Hg₇STe₆ (I4̄m2, #119), Al on the Hg site (site 4 of 4), 1 of 14 replaced; HSE06; calculated E_LUMO − E_HOMO: 0.000 eV
CuRhSnTi (F4̄3m, #216), Zr on the Ti site, 1 of 8 replaced; PBEsol; calculated E_LUMO − E_HOMO: 0.000 eV
CdHgSeTe (P-4m2), S substituting for Te (next to 4 Hg), 1 in 8; r2SCAN; calculated E_LUMO − E_HOMO: 0.100 eV
Ga₄₀GeMo₈ (R3̄, #148), neutral Ga vacancy defect (site 7 of 8), supercell of 49 atoms; HSE06; calculated E_LUMO − E_HOMO: 0.000 eV